Calculated properties

r2SCAN meta-GGA gives Bi on Nb's site in Nb [Im-3m] a q_Bader(Bi) of -0.93 e, a local magnetic moment on Bi of 0 μ_B, a defect relaxation volume of 6.3 Å3 and a shortest Bi-Nb interatomic distance of 2.98 angstrom. DFT-LDA gives wurtzite BeO doped with 16.7% Zn on the cation sites (cell relaxed to zero stress, single Be40Zn8O48 SQS, all units switched together via the layered hexagonal phase) (remark: not checked against measurements) a ferroelectric switching energy barrier of 298.7 meV per formula unit and a ΔE between final and initial polarization states, E_final − E_initial, with dopants kept on their original sites of 0.3 meV per formula unit. r2SCAN meta-GGA gives a Ga atom (bonded to 4 O; 3.81 Å from the defect) at interstitial H (charge -1; as a hydroxyl; nearest metals Ga at 2.2 Å, Ga at 2.3 Å, Ga at 2.3 Å, Ga at 2.6 Å and Ga at 2.7 Å) in amorphous indium gallium oxide with an atomic In:Ga ratio of 1:5 (remark: such values missed their lab check; a learned potential made the glass; metals trap two of the electrons, and in HSE06 such forms are almost never as stable as charge +1; includes a lasting rearrangement of the glass) a C_Q(⁷¹Ga) of 13.5 MHz and an asymmetry parameter of the nuclear quadrupole interaction of 0.73. optB86b-vdW on r2SCAN geometries gives Cr interstitial migration in tetragonal Ta (tantalum) [P4_2/mnm] (remark: not checked against measurements; activation energies built on it missed their lab check) a migration barrier E_m (∥ [001]) of 1.24 eV and an activation energy for migration in three dimensions of 1.37 eV. r2SCAN+rVV10 gives an MFM capacitor at V = 0 (film: Pca21 Hf0.5Zr0.5O2 (001), both electrodes: TaN (111) with Ta termination) (film: 8 cation layers of ordered alloy, electrodes: rock-salt TaN strained to film, model: abrupt and single-domain, P reference: cubic fluorite, top interface: 1/2 H added per outermost cation, P direction: away from top) (remark: the same calculation in HSE06 missed its lab check) a Φ_n (P pointing away from the interface) of 0.91 eV, a Φ_n (P pointing toward the interface) of 1.83 eV, a hole barrier Φ_h at the interface with negative bound polarization charge of 3.72 eV and an E_F − E_V at the interface that the polarisation points towards of 2.80 eV. ωB97M-V//ωB97X-D3(BJ) predicts that the gas-phase ligand-exchange reaction HfI4 + TiCl4 → HfClI3 + TiCl3I has an Eckart transmission coefficient for the highest-energy transition state at 100 °C of 1, an Eckart transmission coefficient for the highest-energy transition state at 200 °C of 1, an Eckart transmission coefficient for the highest-energy transition state at 300 °C of 1 and an Eckart transmission coefficient for the highest-energy transition state at 400 °C of 1. harmonic transition-state theory on optB88-vdW//rev-vdW-DF2 gives Co(tmeda)Cl2* + SiCl3* → Co(tmeda)Cl* + SiCl4* on the Si-terminated CoSi2(111) surface (tmeda: tetramethylethylenediamine) (remark: the same calculation in rev-vdW-DF2 missed its lab check on barriers; close to its periodic image, so may depend on the cell's size; further bonds break past the saddle) a log10 of the forward reaction rate per site in s⁻¹ at unit coverages and 200 °C of 7.3, a log10 of the forward reaction rate per site in s⁻¹ at unit coverages and 300 °C of 8.2 and a log10 of the forward reaction rate per site in s⁻¹ at unit coverages and 400 °C of 8.8. r2SCAN meta-GGA predicts that an ordered alloy with selenium at a site fraction x = 1/16 on the silicon sublattice of Si (silicon) [Fd-3m] (Si15Se (R3m), uncharged cell, pure shear stress on (111) along [11-2], other stresses zero) (remark: the cell distorts with no load, and only one orientation of that was followed; a metastable form, as the cell has a lower one with no load) has an elastic strain energy per atom at a shear strain of 1.4% of 0.5 meV per atom, an elastic strain energy per atom at a shear strain of 3.5% of 3.2 meV per atom, an elastic strain energy per atom at a shear strain of 7% of 12.3 meV per atom, an elastic strain energy per atom at a shear strain of 8.8% of 18.8 meV per atom, an elastic strain energy per atom at a shear strain of 10.5% of 26.6 meV per atom and an elastic strain energy per atom at a shear strain of 11.4% of 30.8 meV per atom. r2SCAN+rVV10 predicts that the etch step *Al + *NH + HF(g) + H2O(g) → *Al-F + *NH-H + H2O(g) (HF splitting its H-F bond over Al and NH, with H2O as the proton's relay) on OH/H-terminated AlN(10-10) (one OH per surface Al, one H per surface N) (supercell cross-section 0.93 nm²) (remark: other bonds change too; the surface is metastable, as it has a lower form) has a zero-point energy correction to the reaction energy from separated reactants to separated products of 0.11 eV. binary-encounter-Bethe (BEB) theory on G0W0 levels//ωB97X-D3(BJ) predicts that gaseous GeCl3(StBu) (name: (tert-butanethiolato)trichlorogermane) (remark: not checked against measurements) has an electron energy E_max at peak ionization cross section of 68 eV. r2SCAN meta-GGA gives an O atom (neighbours Ga at 1.92 Å (which has 5 O), In at 2.06 Å (4 O), Zn at 2.07 Å (4 O), Zn at 2.08 Å (4 O); 3.68 Å from the defect) at an O vacancy holding one H (charge 0; as H on metal; the missing O was bonded to 3 In and 1 Zn; nearest metals In at 2.0 Å, In at 2.1 Å, In at 2.4 Å, Zn at 2.5 Å and Zn at 3.5 Å) in amorphous In-Ga-Zn oxide (In:Ga:Zn = 2:1:1) (remark: a learned potential made the glass; it may ionize in a larger cell; this form is never the stable one in HSE06) a N_s↑ − N_s↓ in the atom's PAW sphere of 0.005 electrons and an α minus β p-electron population in the atom's PAW sphere of 0.048 electrons. RPBE on r2SCAN geometries gives Au migration by the vacancy mechanism in IrSi [Pnma] (on Ir's site, paired with a vacancy of Ir, axes b < a < c) (remark: not checked against measurements) a solute–vacancy binding energy (positive = attractive) of 0.04 eV. HISS predicts that an interface-adjacent O vacancy for o-Hf0.5Zr0.5O2(100) on a-Al2O3 (3-coordinated site (all Al) in amorphous Al2O3, 5.1 Å away from interface 2) (remark: one site in one model; shallow levels aren't counted; a lower structure may be missing) has a stable charge state (E_F at VBM of orthorhombic Hf0.5Zr0.5O2) of 2 e and a stable charge state with the Fermi level at the CBM of orthorhombic Hf0.5Zr0.5O2 of 0.00 e. r2SCAN meta-GGA gives an O atom (bonded to 2 In and 1 Ga; 3.84 Å from the defect) at interstitial H (charge +1; as a hydroxyl; nearest metals Ga at 2.6 Å, In at 2.7 Å, In at 2.7 Å, Ga at 3.0 Å and Zn at 3.4 Å) in amorphous InGaZnO4 (remark: not checked against measurements; a learned potential made the glass; includes a lasting rearrangement of the glass; without the cell's charged background, about 0.2 eV higher per unit of positive charge; with the core hole its sign may differ) an O 1s BE shift (initial state only) vs. mean O BE of the defect-free film of -0.14 eV and a defect-induced initial-state shift in the O 1s binding energy of the same atom of -0.09 eV. r2SCAN on r2SCAN+rVV10 geometries gives a Cl atom (in Cl5Si2; bonded to Si; one of 5 alike) of the adsorbed product of the step O-H* + Si2Cl6 → O-Si(SiCl3)Cl2* + HCl (SiCl3 = trichlorosilyl) on Si0.5Ge0.5(100) passivated with OH on the Si end and H on the Ge end of every dimer, switching sides from one dimer to the next in the row (surface coverage 0.82 nm⁻²) (remark: one random arrangement of the alloy; the product may have lower forms) a ground-state Bader charge of Cl of -0.75 e, a final-state Bader charge of Cl, including the core-hole charge of 0.01 e, a gain in QTAIM electron population of the adsorbate due to the core hole (exaggerates the charge transfer) of 0.12 and an initial-state ΔBE(Cl 2p3/2) range across like atoms (max − min) of 0.21 eV. HSE06 hybrid DFT gives an O vacancy with one H inside, in amorphous SnZnO (cation ratio Sn:Zn = 2:1) (site mean) (remark: a learned potential made the glass; not checked against measurements) a lowest barrier for a single H hop between metal atoms, charge state +1 of 1.92 eV. HSE06 ΔSCF on r2SCAN geometries gives a Ga atom (with a share of the trapped electrons; neighbours O at 1.85, 1.86 and 1.95 Å; nearest metal Zn at 2.45 Å; 1.65 Å from the defect) at an O vacancy (charge 0; the missing O was bonded to 1 Ga and 2 Zn; nearest metals Zn at 1.6 Å, Zn at 1.6 Å, Ga at 1.6 Å, Zn at 3.2 Å and Zn at 3.4 Å) in amorphous gallium zinc oxide with an atomic Ga:Zn ratio of 1:5 (remark: not checked against measurements; a learned potential made the glass) a Ga 2p core-level shift (CLS) from the mean Ga binding energy in the pristine film of -0.17 eV. r2SCAN+rVV10 gives the etch step *Ga + *PH2 + HF(g) → *Ga-F + PH3(g) (HF turning PH2 into PH3; once the site has reacted with 2 HF) on bare GaP(110) slab (supercell cross-section 1.25 nm²) (remark: its k-points omit Γ, so the gap may be too wide) a slab valence band maximum (VBM) including surface states, relative to vacuum, before reaction of -5.78 eV, a vacuum-aligned LUMO level of the starting slab of -3.92 eV, a slab HOMO energy vs. vacuum after reaction, with any gas-phase product removed of -6.24 eV and a lowest unoccupied energy level of the slab relative to vacuum after the reaction step and removal of any gaseous product of -4.37 eV. r2SCAN+rVV10 gives the reaction Si-C + CH3OH → Si-OCH3 + H-C of one molecule with one Si-C bond in H-containing amorphous SiBCN (8 at.% H, simulated as Si28B24N54C8H10) (single site chosen for a low-energy transition state: bond length 1.93 Å, Si under attack with 3 N and 1 C neighbors, departing C with 2 B and 2 Si neighbors and angles to the bond of 95°, 112° and 129°) (remark: the glass is a bond-switching model; this glass's gap and easiest reactions may be those of defects) a zero-point contribution to the precursor-state energy (referenced to the gas-phase molecule and pristine glass) of 0.11 eV and a ZPE of the transition state minus that of the free gas and the empty glass of 0.07 eV. HSE06-D3(BJ)//r2SCAN+rVV10 gives the reaction O-H* + Cu(hfac)(vtms) → O-Cu(vtms)* + Hhfac (first ligand exchange; vtms = vinyltrimethylsilane) on hydroxylated monoclinic HfO2(-111), with 2.3 terminal OH and 2.3 bridging OH per nm² (1.31 nm² cell) (remark: r2SCAN+rVV10 missed its lab check on barriers; a higher saddle may lie on the way; a lower path may exist) a ΔE‡ measured from the infinitely separated reactants of -0.15 eV and an energy barrier of the reverse surface reaction, from adsorbed products of 0.02 eV. B3LYP-D4/C-PCM gives the aqueous cleavage of the Si-N bond of SiCl(OH)2-NHSiH3 (a cluster model of nitride with leftover Cl) by F⁻ with NH4⁺ (1 M pre-complexed etchant, +3 explicit H2O, associative route) (remark: this method missed its lab check; ωB97M-V's Si-N barriers are far below those from measured etch rates) a rise in G at 25 °C evaluated between the same two points as the ωB97M-V barrier of 57.6 kJ mol⁻¹. HISS gives a Fe-on-Ti substitution in rutile titanium dioxide (spin state with total moment 5 μB for defect charge -1 and 4 μB for defect charge -2) (remark: depends on the cell's size; the host also self-traps holes; such values missed their lab check) a PL FWHM (0 K, hole capture, initial charge -2) of 0.61 eV. DD-PBE0 on HSE06 geometries predicts that a Sc-on-Zr substitution in monoclinic zirconia (charge +1, spin 1, about C1 symmetry, nucleus: O with 3 Zr at 2.04 to 2.23 Å, 2.65 Å from the atom with the most spin) (remark: a lower, rearranged state exists) has a Fermi contact hyperfine coupling a_iso of ¹⁷O of -6.89 MHz, a ¹⁷O dipolar hyperfine coupling T (A∥ = a_iso + 2T) of -6.60 MHz, an oxygen-17 quadrupole coupling constant (QCC) of -1.67 MHz and a N↑ − N↓ in the atom's Voronoi cell of 0.080 electrons. r2SCAN-D4/SMD//B3LYP-D4 gives aqueous OH⁻ attack on the Si-H bond of the H-rich nitride or polysilazane model cluster SiH(NH2)2-H (3 additional explicit water molecules, 1 M etchant, associative pathway, not the lowest path found) (remark: this method missed its lab check) a ΔG‡ at 25 °C (maximum rise in G from the reactants or any prior minimum) of 48.6 kJ mol⁻¹. RPBE//r2SCAN+rVV10 predicts that the reaction YCl3(THF)* + 3 H* (on O) → Y vacancy holding 3 H + YCl3(THF)(g) at a top Y atom (originally bonded to 5 O) on bare bixbyite Y2O3(111) surface (1.94 nm^2 surface supercell) (remark: not checked against measurements; a state may be metastable) has an energy change on desorption of the etch product of 3.76 eV. PBEsol on HSE06 geometries predicts that the B-Mg pair (B_Si–Mg_Si) in β-silicon nitride (charge 0, spin 1/2, about C1 symmetry, nucleus: N with 1 N at 1.44 Å, 1 Si at 1.85 Å and 1 Mg at 2.06 Å, with the most spin) has a ¹⁴N Fermi contact hyperfine constant of 20.6 MHz, a ¹⁴N dipolar HFCC A_dip (A∥ = A_iso + 2A_dip) of 31.1 MHz, a ¹⁴N NQCC of -5.30 MHz and a N↑ − N↓ in the atom's Voronoi cell of 0.596 electrons. r2SCAN meta-GGA predicts that a Ge vacancy in quartz-type germanium dioxide (spin state with total moment 0 μB for defect charge -2 and 1 μB for defect charge -3, metastable form of the defect at charge -2) (remark: a lower electronic state was found; one charge is never the lowest (negative U); an unsure charge correction; from an extrapolated curve; such values missed their lab check) has a Franck–Condon relaxation energy in charge state -3 after a vertical transition from charge state -2 of 2.70 eV. DD-PBE0 on HSE06 geometries gives the Si-vacancy pair (Si_As–V_As) in zincblende gallium arsenide [F-43m] (charge -1, spin 1/2, about C1 symmetry, nucleus: Ga with 3 As at 2.48 to 2.49 Å, with the most spin) (remark: this charge is never the stable one) a N↑ − N↓ in the atom's Voronoi cell of 0.369 electrons. r2SCAN ΔSCF on r2SCAN+rVV10 geometries gives a C atom (in C2H5; bonded to 3 H and C) of the adsorbed product of the step ZnEt2 → ZnEt* + Et* on bare Cu(100) (coverage 0.99 per nm²) (remark: its lab check passed, but had no case like this; the product may have lower forms) a C 1s core-level binding energy relative to E_F (calibrated against one experimental peak) of 284.24 eV. DFT (PBEsol) gives randomly distributed substitutional Rh on Mo sites in cubic Mo (molybdenum) [Im-3m] (3.0 defects per 100 lattice sites) a ρ_calc of 10.5 g/cm³ and a volume change relative to the perfect crystal with the same number of lattice sites (uncertainty at least 0.5 percentage points) of -0.3 %. RPBE//rev-vdW-DF2 gives CH3CHCH3(ads) → CH3CHCH2(ads) + H(ads) on C54-TiSi2(131) (Si/Ti termination, a < b < c) an E_TS − E_IS, with the adsorbed reactant as initial state of 0.71 eV. r2SCAN on HSE06 geometries predicts that the C-Zn pair (C_Al–Zn_Al) in α-alumina [R-3c] (charge -1, spin 1/2, about C1 symmetry, nucleus: Al with 6 O at 1.75 to 2.12 Å, 3.09 Å from the atom with the most spin) has a N↑ − N↓ in the atom's Voronoi cell of 0.008 electrons.